DFT results

Compound; Symmetry; Case; Functional; Remark; Conduction band minimum below the vacuum level [eV]
In2SeS; R3m; isolated sheet, N = 4 layers; PBE+D3(BJ); doubtful; 5.15
GeSb2Se4; -; neutral Se monovacancy (site 4 of 4) in a sheet, 28-atom supercell; DFT (LDA); doubtful; 4.72